Calculated properties

compound	system	theory	remark	result
α-cristobalite SiO2(101) with 4.9 single silanols per nm²	O atom (in ClH2HfO2; bonded to H and Hf; one of 2 alike) of the adsorbed product of the step O-HfCl2(OH)* + H2O → O-HfCl(OH)2* + HCl (earlier: HfCl4 binds at O-H and loses Cl as HCl, then H2O replaces the grafted group's Cl with OH, releasing HCl), coverage 0.61 per nm²	HSE06 ΔSCF on r2SCAN+rVV10 geometries	not checked against measurements; the product may have lower forms	O 1s binding energy shift relative to O bonded to 2 H in gas-phase H2O -1.99 eV
amorphous InGaZnO4 of low density (4.75 g/cm³)	O atom (neighbours Zn at 1.84 Å (which has 3 O), Zn at 1.90 Å (4 O), In at 2.07 Å (6 O)), defect-free, quenched sample 3	LAK ΔSCF on r2SCAN geometries	not checked against measurements; a learned potential made the glass	O 1s BE shift vs. mean O BE of the defect-free film -0.29 eV
amorphous SiO2 with an amorphous Al2O3 overlayer	O atom (bonded to 1 Si at 1.77 Å and 2 Al at 1.89 to 1.92 Å; 1.7 Å from the defect's centre; 0.4 Å into the amorphous SiO2 from the interface) at an O vacancy (charge +2; 1.2 Å into the amorphous Al2O3 from the interface) in a stack	r2SCAN ΔSCF on HSE06 geometries	atoms' shifts narrowly missed their lab check; one small model of the interface; includes a wider rearrangement of the stack	change in the same atom's O 1s binding energy on introducing the defect 3.72 eV
amorphous In-Ga-Zn oxide (In:Ga:Zn = 1:3:6)	O atom (neighbours Ga at 1.84 Å (which has 4 O), Ga at 1.90 Å (4 O), Zn at 2.12 Å (4 O)), defect-free, quenched sample 2	LAK ΔSCF on r2SCAN geometries	not checked against measurements; a learned potential made the glass	O 1s BE shift vs. mean O BE of the defect-free film 0.38 eV
corundum (Al2O3)	Cu at an interstitial site, charge +1, atom: O with 4 Al at 1.88 to 2.05 Å and 1 Cu at 2.06 Å, 2.1 Å from the defect	HSE06 ΔSCF on r2SCAN geometries	such values missed their lab check	O 1s core-level shift (CLS) referenced to the ideal bulk crystal 0.43 eV
amorphous HfO2 with an amorphous La2O3 overlayer	O atom (bonded to 3 La at 2.30 to 2.35 Å; 6.3 Å into the amorphous La2O3 from the interface) in a stack	PBEsol ΔSCF on HSE06 geometries	atoms' shifts narrowly missed their lab check; one small model of the interface	ΔEB(O 1s) referenced to the average line position inside the a-La2O3 layer -0.21 eV; initial-state contribution to the O 1s core-level shift relative to the mean line inside the amorphous La2O3 -0.17 eV; electronic relaxation contribution to the O 1s BE shift from the average over interior oxygen atoms of the amorphous La2O3 -0.04 eV
clean Rh(111)	O atom (bonded to S) of intact adsorbed SO2, areal coverage of 1.01 per square nanometer	r2SCAN ΔSCF on r2SCAN+rVV10 geometries	not checked against measurements	O 1s core-electron binding energy shift (ΔCEBE) relative to O bound to S in an isolated SO2 molecule once the adsorbate-free substrate's work function is added -4.80 eV; O 1s XPS shift due to initial-state effects, relative to S-bound O in SO2 vapor, after adding the work function of the surface without adsorbate -1.15 eV; O 1s BE shift due to final-state effects, referenced to O bound to S in SO2 vapor (WF of the adsorbate-free surface added to the BE) -3.65 eV
amorphous In-Ga-Zn oxide (In:Ga:Zn = 4:2:3)	O atom (neighbours Ga at 1.94 Å (which has 4 O), In at 2.14 Å (5 O), In at 2.16 Å (6 O), In at 2.25 Å (6 O); 3.78 Å from the defect) at interstitial H (charge -1; as H on metal; nearest metals In at 1.9 Å, Ga at 2.0 Å, Ga at 2.1 Å, Ga at 2.8 Å and Zn at 3.4 Å)	LAK ΔSCF on r2SCAN geometries	not checked against measurements; a learned potential made the glass; usually not the lowest form at this charge; without the cell's charged background, about 0.2 eV higher per unit of positive charge	O 1s BE shift vs. mean O BE of the defect-free film -0.36 eV
a-InGaO (In:Ga = 2:1)	O atom (of a hydroxyl; neighbours Ga at 1.91 Å (which has 5 O), In at 2.32 Å (6 O); H at 0.973 Å; 0.97 Å from the defect) at interstitial H (charge +1; as a hydroxyl; nearest metals Ga at 2.4 Å, In at 2.7 Å, Ga at 2.8 Å, Ga at 3.0 Å and In at 3.2 Å)	LAK ΔSCF on r2SCAN geometries	a learned potential made the glass; without the cell's charged background, about 0.2 eV higher per unit of positive charge	O 1s BE shift vs. mean O BE of the defect-free film 1.35 eV
amorphous SiO2 with an amorphous HfO2 overlayer	O atom (bonded to 2 Si at 1.63 Å with an angle of 130°; 5.9 Å into the amorphous SiO2 from the interface) in a stack	r2SCAN ΔSCF on HSE06 geometries	atoms' shifts narrowly missed their lab check; one small model of the interface; includes this model's interface dipole	ΔEB(O 1s) referenced to the average line position inside the a-HfO2 layer 1.93 eV
clean Mo(110)	O atom (bonded to C and Si) of intact adsorbed Si(OEt)4, areal coverage of 0.89 per square nanometer	PBEsol ΔSCF on r2SCAN+rVV10 geometries	not checked against measurements; partly dissociated, with a bond stretched by over 18%; the hole is probably overscreened in this small cell	core-level O 1s binding-energy shift (relative to O bonded to C and Si in gaseous Si(OEt)4, after adding the adsorbate-free surface's work function) -0.66 eV
amorphous mixed oxide of indium, gallium and zinc in the atomic proportions 1:1:2	O atom (neighbours Ga at 1.92 Å (which has 4 O), Zn at 1.99 Å (4 O), Zn at 2.06 Å (4 O), In at 2.28 Å (6 O); 2.36 Å from the defect) at an O vacancy holding one H (charge +1; as H on metal; the missing O was bonded to 2 Ga and 1 Zn; nearest metals Ga at 1.7 Å, Ga at 1.9 Å, Zn at 2.0 Å, In at 3.2 Å and Zn at 3.4 Å)	LAK ΔSCF on r2SCAN geometries	not checked against measurements; a learned potential made the glass; without the cell's charged background, about 0.2 eV higher per unit of positive charge	O 1s BE shift vs. mean O BE of the defect-free film 0.36 eV
amorphous Si3N4 with 4.3 NH2 and 4.3 NH per nm²	O atom (in C6MoO6; bonded to C; 2.2 Å above the adsorbate-free surface's top heavy atom; one of 4 alike) of reacted Mo(CO)6 (turned into C6H2MoNO6 (with NH2 from the slab, on Si)), coverage 0.86 per nm²	PBEsol ΔSCF on r2SCAN+rVV10 geometries	not checked against measurements; one small patch, and a learned potential made the glass; the surface is metastable, as it has a lower form; other products may be lower	core-level O 1s binding-energy shift (relative to O bonded to C in gaseous hexacarbonylmolybdenum) -2.55 eV
amorphous mixed oxide of indium, gallium and zinc in the atomic proportions 2:1:2	O atom (of a hydroxyl; neighbours In at 2.16 Å (which has 6 O), In at 2.31 Å (6 O); H at 0.969 Å; 0.97 Å from the defect) at interstitial H (charge +1; as a hydroxyl; nearest metals In at 2.6 Å, In at 2.7 Å, Zn at 2.7 Å, Zn at 2.8 Å and Zn at 3.0 Å)	LAK ΔSCF on r2SCAN geometries	a learned potential made the glass; without the cell's charged background, about 0.2 eV higher per unit of positive charge	O 1s BE shift vs. mean O BE of the defect-free film 1.45 eV
amorphous mixed oxide of indium, gallium and zinc in the atomic proportions 1:3:2	O atom (neighbours Ga at 1.84 Å (which has 4 O), Ga at 1.85 Å (4 O), Zn at 1.97 Å (4 O)), pristine structure from quench run 2	LAK ΔSCF on r2SCAN geometries	not checked against measurements; a learned potential made the glass	O 1s BE shift vs. mean O BE of the defect-free film 0.60 eV
HfO2/SiO2 on a (001)-oriented silicon substrate	O atom (bonded to 2 Si at 1.64 to 1.68 Å with an angle of 126°; 2.7 Å from the defect's centre; 1.8 Å into the amorphous SiO2 from the SiO2/HfO2 interface nearest the channel's lower face) at an O vacancy (charge 0; 1.3 Å into the amorphous SiO2 from the Si/SiO2 interface at the channel's lower face) in a stack	r2SCAN ΔSCF on HSE06 geometries	atoms' shifts narrowly missed their lab check; one small model of the interface	O 1s CLS vs. the average BE in the interior of the defect-free a-SiO2 layer atop the channel -0.15 eV
α-GaN	defect pair of O incorporated on the N sublattice and As incorporated on the N sublattice, charge +1, atom: O with 4 Ga at 2.00 to 2.03 Å, part of the defect	PBEsol ΔSCF on r2SCAN geometries	such values missed their lab check	O 1s BE shift referenced to the oxygen-on-nitrogen defect with charge +1 -0.08 eV
SiO2 on Si(001) (model 3)	O atom (bonded to 1 Si at 1.53 Å; 0.0 Å from the defect's centre; 5.5 Å into the amorphous SiO2 from the interface) at an O dangling bond (backed by one Si) (charge -1; 5.5 Å into the amorphous SiO2 from the interface) in a stack	r2SCAN ΔSCF on HSE06 geometries	atoms' shifts narrowly missed their lab check; one small model of the interface	change in the same atom's O 1s binding energy on introducing the defect -5.18 eV
monoclinic Ga2O3	defect pair of an O interstitial and Ge incorporated on the Ga sublattice, charge +1, on the Ga site with 6 O at 1.94 to 2.08 Å and the O site with 3 Ga at 1.84 to 1.94 Å, atom: O with 1 O at 1.43 Å and 1 Ge at 1.85 Å, part of the defect	r2SCAN ΔSCF	such values missed their lab check	O 1s BE shift referenced to the mean over O sites in the pristine host 1.96 eV; initial-state O 1s binding-energy shift with respect to the O site average in the pristine crystal 1.81 eV; final-state term of the O 1s CLS (referenced to the mean of all O sites in the defect-free bulk) 0.15 eV
amorphous Ga-Zn oxide (Ga:Zn = 1:5)	O atom (neighbours Ga at 1.82 Å (which has 4 O), Ga at 1.92 Å (4 O), Zn at 2.08 Å (4 O), Zn at 2.30 Å (3 O); 2.85 Å from the defect) at interstitial H (charge -1; as H on metal; nearest metals Zn at 1.6 Å, Zn at 2.7 Å, Zn at 2.8 Å, Zn at 3.0 Å and Zn at 3.2 Å)	r2SCAN ΔSCF	not checked against measurements; a learned potential made the glass; usually not the lowest form at this charge; includes a lasting rearrangement of the glass; without the cell's charged background, about 0.2 eV higher per unit of positive charge	O 1s BE shift vs. mean O BE of the defect-free film 0.73 eV
bare W(110)	O atom (in CO; bonded to C) of reacted tricarbonyl(2,3-dimethylbutadiene)ruthenium (split into C8H10O2Ru (on W) and CO (on W)), coverage 0.88 per nm²	RPBE ΔSCF on r2SCAN+rVV10 geometries	not checked against measurements; other products may be lower	O 1s binding energy shift vs. C-bonded O in gaseous Ru(dmbd)(CO)3 after adding the work function of the surface without the adsorbate -3.28 eV
amorphous mixed oxide of indium, gallium and zinc in the atomic proportions 2:3:1	O atom (neighbours Ga at 1.87 Å (which has 4 O), In at 2.15 Å (5 O), In at 2.18 Å (6 O); 2.6 Å from the defect) at an O vacancy (charge +2; the missing O was bonded to 1 In and 2 Ga; nearest metals Ga at 2.2 Å, In at 2.3 Å, Ga at 2.4 Å, Ga at 3.4 Å and Zn at 3.5 Å)	HSE06 ΔSCF on r2SCAN geometries	not checked against measurements; a learned potential made the glass; without the cell's charged background, about 0.2 eV higher per unit of positive charge	O 1s BE shift vs. mean O BE of the defect-free film 0.04 eV
a-GaZnO (Ga:Zn = 1:1)	O atom (neighbours Ga at 1.88 Å (which has 4 O), Zn at 1.93 Å (4 O), Ga at 1.96 Å (5 O)), pristine structure from quench run 1	HSE06 ΔSCF on r2SCAN geometries	not checked against measurements; a learned potential made the glass	O 1s BE shift vs. mean O BE of the defect-free film -0.16 eV
OH- and H-passivated Si(100)-2×1 (one of each per dimer, OH lining one side of the row and H the other)	O atom (bonded to C and Al; accepting an H bond from O) of intact adsorbed AlMe2(OiPr), areal coverage of 0.85 per square nanometer	HSE06 ΔSCF on r2SCAN+rVV10 geometries	not checked against measurements	ΔBE(O 1s) vs. O bonded to C and Al in AlMe2(OiPr)(g) -1.45 eV